Calculated properties

crystal, case, functional, remark, result
CdTe (F-43m) with Na replacing 3.12% of the Cd atoms (4.5×10²⁰ cm⁻³), "regular array of uncharged dopant atoms, r2SCAN+rVV10-optimized cell of the undoped host, spin-orbit effects omitted", TASK on r2SCAN geometries, not checked against measurements, "VBM shift upon doping, with host-core alignment 0.043 eV; spectral weight retained by the valence band edge 98 %; Na share of the VB edge 0.0 %; CBM shift upon doping, with host-core alignment 0.099 eV; spectral weight PKm(k) of the conduction band edge state 95 %; fraction of the conduction band edge state on sodium 0.0 %"
"Br-doped HfS₂ (P3̅m1), 5.56% Br_S, 1.7×10²¹ cm⁻³", "layered bulk, neutral dopants in a periodic supercell, undoped r2SCAN+rVV10 lattice parameters, without SOC", r2SCAN on r2SCAN+rVV10 geometries, not checked against measurements, "VBM shift upon doping, with host-core alignment -0.130 eV; spectral weight retained by the valence band edge 92 %; Br share of the VB edge 2.3 %; CBM shift upon doping, with host-core alignment -0.027 eV; spectral weight PKm(k) of the conduction band edge state 96 %; fraction of the conduction band edge state on bromine 0.3 %"
AlAs (F-43m) with Te replacing 1.56% of the As atoms (3.4×10²⁰ cm⁻³), "neutral dopants in a periodic supercell, undoped r2SCAN lattice parameters, without SOC", TASK on r2SCAN geometries, not checked against measurements, "VBM shift upon doping, with host-core alignment -0.023 eV; spectral weight retained by the valence band edge 99 %; Te share of the VB edge 0.9 %; CBM shift upon doping, with host-core alignment -0.053 eV; spectral weight PKm(k) of the conduction band edge state 99 %; fraction of the conduction band edge state on tellurium 1.6 %"
"MgZnO₂:In (space group Pmc2₁) with In substituting 6.25% of Zn, [In_Zn] = 1.3×10²¹ cm⁻³", "ordered alloy supercell, periodic charge-neutral doping, pristine r2SCAN lattice constants, SOC not included", LAK on r2SCAN geometries, not checked against measurements, "VBM shift upon doping, with host-core alignment -0.043 eV; spectral weight retained by the valence band edge 94 %; In share of the VB edge 0.1 %; CBM shift upon doping, with host-core alignment -0.222 eV; spectral weight PKm(k) of the conduction band edge state 96 %; fraction of the conduction band edge state on indium 12 %"
BAs (F-43m) with Zn on 1.56% of the B sites (5.7×10²⁰ cm⁻³), "periodic array of neutral dopants, at the undoped r2SCAN lattice, no spin-orbit coupling", TASK on r2SCAN geometries, not checked against measurements, "VBM shift upon doping, with host-core alignment 0.165 eV; spectral weight retained by the valence band edge 86 %; Zn share of the VB edge 4.1 %; CBM shift upon doping, with host-core alignment 0.039 eV; spectral weight PKm(k) of the conduction band edge state 98 %; fraction of the conduction band edge state on zinc 0.6 %"
cubic SrTiO₃ (Pm-3m) with Zr/(Zr+Ti) = 12.5% (2.1×10²¹ cm⁻³), "neutral dopants in a periodic supercell, undoped r2SCAN lattice parameters, without SOC", TASK on r2SCAN geometries, not checked against measurements; forms that distort the whole host were lower, "VBM shift upon doping, with host-core alignment -0.051 eV; spectral weight retained by the valence band edge 99 %; Zr share of the VB edge 0.0 %; CBM shift upon doping, with host-core alignment 0.062 eV; spectral weight PKm(k) of the conduction band edge state 70 %; fraction of the conduction band edge state on zirconium 0.5 %"
heavily Cd-doped InAlP₂ (P-4m2) with 6.25% substitution on the In sublattice (6.8×10²⁰ cm⁻³), "ordered alloy supercell, periodic charge-neutral doping, pristine r2SCAN lattice constants, SOC not included", TASK on r2SCAN geometries, not checked against measurements, "VBM shift upon doping, with host-core alignment 0.097 eV; spectral weight retained by the valence band edge 95 %; Cd share of the VB edge 3.3 %; CBM shift upon doping, with host-core alignment 0.062 eV; spectral weight PKm(k) of the conduction band edge state 99 %; fraction of the conduction band edge state on cadmium 1.3 %"
"cubic SrTiO₃:Cl (Pm-3m) with Cl_O on 1.23% of O sites, 6.2×10²⁰ cm⁻³", "neutral dopants in a periodic supercell, undoped r2SCAN lattice parameters, without SOC", TASK on r2SCAN geometries, not checked against measurements; forms that distort the whole host were lower, "VBM shift upon doping, with host-core alignment -0.034 eV; spectral weight retained by the valence band edge 97 %; Cl share of the VB edge 0.4 %; CBM shift upon doping, with host-core alignment 0.032 eV; spectral weight PKm(k) of the conduction band edge state 96 %; fraction of the conduction band edge state on chlorine 0.2 %"
GaAs (F-43m) with Sc on 6.25% of the Ga sites (1.4×10²¹ cm⁻³), "periodic array of neutral dopants, at the undoped r2SCAN lattice, no spin-orbit coupling", HSE06 on r2SCAN geometries, not checked against measurements, "VBM shift upon doping, with host-core alignment -0.149 eV; spectral weight retained by the valence band edge 93 %; Sc share of the VB edge 6.6 %; CBM shift upon doping, with host-core alignment 0.142 eV; spectral weight PKm(k) of the conduction band edge state 88 %; fraction of the conduction band edge state on scandium 0.4 %"
"P-substituted GaAs (F-43m, As-site dopant fraction 6.25%, dopant concentration 1.4×10²¹ cm⁻³)", "neutral dopants in a periodic supercell, undoped r2SCAN lattice parameters, without SOC", LAK on r2SCAN geometries, not checked against measurements, "VBM shift upon doping, with host-core alignment -0.029 eV; spectral weight retained by the valence band edge 99 %; P share of the VB edge 3.8 %; CBM shift upon doping, with host-core alignment -0.007 eV; spectral weight PKm(k) of the conduction band edge state 100 %; fraction of the conduction band edge state on phosphorus 3.3 %"
2H-MoTe2 (P63/mmc) with Ru on 4.17% of the Mo sites (5.4×10²⁰ cm⁻³), "bulk layered crystal, periodic array of neutral dopants, at the undoped r2SCAN+rVV10 lattice, site symmetry mm2, no spin-orbit coupling", TASK on r2SCAN+rVV10 geometries, "not checked against measurements; another form is close in energy, and other methods may prefer it", "VBM shift upon doping, with host-core alignment -0.061 eV; spectral weight retained by the valence band edge 88 %; Ru share of the VB edge 3.1 %; CBM shift upon doping, with host-core alignment -0.029 eV; spectral weight PKm(k) of the conduction band edge state 55 %; fraction of the conduction band edge state on ruthenium 3.5 %"
GaAs (F-43m) with Zr replacing 1.56% of the Ga atoms (3.4×10²⁰ cm⁻³), "neutral dopants in a periodic supercell, undoped r2SCAN lattice parameters, without SOC", TASK on r2SCAN geometries, not checked against measurements, "VBM shift upon doping, with host-core alignment -0.048 eV; spectral weight retained by the valence band edge 97 %; Zr share of the VB edge 1.1 %; Ev(minority spin) − Ev(majority spin) 0.007 eV; CBM shift upon doping, with host-core alignment 0.018 eV; spectral weight PKm(k) of the conduction band edge state 95 %"